Calculated properties

HSE06 gives tetragonal AlPd6Mg (No. 123) a computed band gap E_g of 0.00 eV.
RPA@PBEsol predicts that Fe3Pt2 (P-3m1) (remark: doubtful: it includes the strain energy of another functional's geometry) has a ΔE_f of 0.03 eV per atom.
SevenNet-0 (machine-learned potential) predicts that orthorhombic SnGaIrCa (No. 36) has a volume of 21.1 Å3/atom.
PBEsol gives TaAg3 (P-6m2) an electronic density of states near the Fermi level (within about 0.2 eV) of 0.500 states/eV per atom, an average band velocity magnitude at E_F of 5.965 10⁵ m/s, a G_H of 42.11 GPa, a Young's modulus (Voigt–Reuss–Hill average) of 115.0 GPa, an elastic stiffness constant C11 of 215.6 GPa and an elastic stiffness constant C12 of 142.0 GPa.